DFT results

rev-vdW-DF2 run on boron nitride (space group No. 187) finished: elastic constant C33 = 36.56 GPa, elastic constant C44 = 6.22 GPa, νH = 0.220 [experiment: BN (cubic, F-43m): Poisson's ratio = 0.15]
DFT (PBE) run on wurtzite cadmium telluride finished: elastic constant C33 = 63.48 GPa, elastic constant C44 = 11.33 GPa, νH = 0.333, polycrystalline P-wave velocity = 3.105 km/s, vt (polycrystal) = 1.554 km/s, Debye temperature from elastic constants = 157.3 K [experiment: CdTe (cubic, F-43m): Debye temperature = 160 K; CdTe (zincblende, F-43m): Poisson's ratio = 0.41, longitudinal speed of sound = 3.4 km/s (300 K), transverse speed of sound = 1.7 km/s (300 K)]
DFT (PBE) run on rutile germanium dioxide finished: elastic constant C33 = 500.6 GPa, elastic constant C44 = 129.5 GPa, νH = 0.248, polycrystalline P-wave velocity = 7.840 km/s, vt (polycrystal) = 4.537 km/s, Debye temperature from elastic constants = 701.6 K [experiment: C33 = 599.4 GPa (rutile structure, 298 K), C44 = 161.5 GPa (rutile structure, 298 K), Poisson's ratio = 0.26 (tetragonal), longitudinal speed of sound = 8.56 km/s (rutile, 293 K, Hill average of single-crystal elastic constants, ultrasonic pulse), transverse speed of sound = 4.9 km/s (rutile, 298 K), Debye temperature = 773.3 K (rutile, 293 K, from elastic constants, Hill average of single-crystal elastic constants, ultrasonic pulse)]
DFT (PBE) run on Al2InAs3 (space group No. 156) finished: elastic constant C33 = 121.3 GPa, elastic constant C44 = 29.97 GPa, νH = 0.262, hardness (Vickers, empirical estimate) = 5.150 GPa, polycrystalline P-wave velocity = 4.971 km/s, vt (polycrystal) = 2.822 km/s